Calculated properties

compound, space group, theory, volume [Å³/atom]
IrFeCaGe2, "I-4m2, #119", DFT (PBEsol), 16.9
ZrAuIn, F-43m, r2SCAN meta-GGA, 22.6